Computed values

When trigonal W₂Mo₂SSe₇ (P3m1) (+0.5% biaxial strain in the (0001) plane) is calculated with GGA-PBEsol, the hole mass (harmonic mean over directions) is 1.087 m_e.
We ran HSE on rhombohedral Ba₂BiTaO₆ (+1.2% shear strain between [1-100] and [0001]) (remark: doubtful) and found that its hole mass (harmonic mean over directions) is 0.392 m_e.
We ran r2SCAN+D3(BJ) on monoclinic S (C2/c) (+1.5% biaxial strain in the (100) plane) and found that its hole mass (harmonic mean over directions) is 1.753 m_e, its energy relative to the unstrained cell is 0.304 meV/atom and its mean in-plane stress, positive in tension is 0.168 GPa.
We ran r²SCAN on orthorhombic MgCd₅S₆ (C222) and found that its hole mass (harmonic mean over directions) is 0.425 m_e, its shear modulus (Hill average) is 17.60 GPa, its Young's modulus (Hill average) is 48.17 GPa, its Poisson's ratio (Hill average) is 0.368 and its longitudinal speed of sound in a polycrystal is 4.420 km/s.
We ran r2SCAN+D4 on tetragonal BaCu₂O₂ (I4₁/amd) and found that its hole mass (harmonic mean over directions) is 0.961 m_e.
We ran PBEsol+U on ZnSnAsP (I212121) and found that its hole mass (harmonic mean over directions) is 0.102 m_e.
When SrCaW2O8 (I-4) is calculated with TPSS (remark: doubtful), the hole mass (harmonic mean over directions) is 2.367 m_e.
When orthorhombic C₇Cl₉N (Fdd2) is calculated with HSE06+D3(BJ) (remark: doubtful), the hole mass (harmonic mean over directions) is 2.414 m_e.